Q: What does HSE06-D3(BJ)//r2SCAN+rVV10 give for the reaction Hf(acac)* + F* + Sn(acac)2(g) → Hf(acac)2* + SnF(acac)(g) at a top Hf atom (originally bonded to already come out onto the surface, 6.3 Å from its site, and has 6 F) on fluorine-terminated m-HfO2(-111) with a F surface density of 18.3 nm⁻² (in a rebuilt form of the surface, 1.31 nm² cell) (remark: not checked against measurements; the surface has many rebuilt forms, and lower ones may exist; the surface is metastable, as it has a lower form)?
A: The reaction energy of ligand uptake is -1.05 eV.

Task: estimate the ωB97X-D3(BJ) result for the transition state for the gas-phase abstraction reaction BBr3 + CH3 → BBr2 + CH3Br (doublet path).
Answer: r_B–Br (breaking bond) 1.97 Å, Mayer bond order of the breaking B–Br bond 1.07, length of the forming C–Br bond 2.02 Å and forming-bond C-Br Mayer BO 0.81

Task: estimate the ωB97M-V//ωB97X-D3(BJ) result for the reaction MoBr(CO)2⁺(g) → MoBr(CO)⁺(g) + CO(g) (remark: not checked against measurements; a ground state's spin is unsure).
Answer: D(0 K) 1.30 eV

Task: estimate the r2SCAN+rVV10//rev-vdW-DF2 result for splitting of an adsorbed CH species into atomic C and atomic H, both adsorbed on Ir(211) (remark: the same calculation in rev-vdW-DF2 missed its lab check).
Answer: activation energy from the adsorbed reactant 0.89 eV

Q: What does RPBE + transition-state theory with r2SCAN vibrations give for Cu3Al intermetallic (Pmmn) (0.2 at.% excess Cu, with the a axis shorter than b) (remark: the same calculation in r2SCAN missed its lab check on diffusion in compounds; leaves out a mechanism that could be faster; a lower path may exist)?
A: The Arrhenius activation energy of the b-axis net-transport diffusion coefficient (not the tracer one) of Al at 300 °C is 2.11 eV, the log10 D_Al (cm²/s) at 100 °C, ∥ b, net transport, not tracer is -27.5, the log10 D_Al (cm²/s) at 300 °C, ∥ b, net transport, not tracer is -18.1 and the log10 D_Al (cm²/s) at 400 °C, ∥ b, net transport, not tracer is -15.4.

Task: estimate the r2SCAN meta-GGA result for a Ga atom (bonded to 5 O; 2.94 Å from the defect) at an O vacancy holding one H (charge -1; as H on metal; the missing O was bonded to 3 Ga; nearest metals Ga at 1.8 Å, Ga at 1.9 Å, Ga at 2.4 Å, Ga at 3.3 Å and Ga at 3.6 Å) in amorphous form of Ga2O3 (remark: such values missed their lab check; a learned potential made the glass; metals trap two of the electrons, and in HSE06 such forms are almost never as stable as charge +1).
Answer: gallium-71 quadrupolar coupling C_Q 12.9 MHz and electric-field-gradient (EFG) asymmetry η 0.29

Task: estimate the r2SCAN meta-GGA result for an O atom (bonded to 3 In; 3.22 Å from the defect) at interstitial H (charge -1; as H on metal; nearest metals In at 1.9 Å, In at 2.0 Å, In at 3.2 Å, In at 3.4 Å and In at 3.5 Å) in In-Ga-O in the amorphous phase (In:Ga at. ratio 3:1) (remark: not checked against measurements; a learned potential made the glass; usually not the lowest form at this charge; without the cell's charged background, about 0.2 eV higher per unit of positive charge; with the core hole its sign may differ).
Answer: O 1s binding energy shift in the initial-state approximation, relative to the O mean in the pristine film -0.38 eV and initial-state O 1s core-level shift (CLS) from the same atom's binding energy in the pristine structure -0.10 eV

Task: estimate the r2SCAN meta-GGA result for a free-standing 0.75 nm thick (110) film of CoSi2 (Fm-3m) (4 atomic layers, with 5 Cl atoms/nm² adsorbed in an ordered layer on the top face, 300 K, current along [001]) (remark: not checked against measurements).
Answer: G_ball/W (ΔEF = -0.2 eV) 4.23 G₀/nm, G_ball/W (ΔEF = -0.1 eV) 4.28 G₀/nm, G_ball/W (ΔEF = +0.1 eV) 3.36 G₀/nm and G_ball/W (ΔEF = +0.2 eV) 3.28 G₀/nm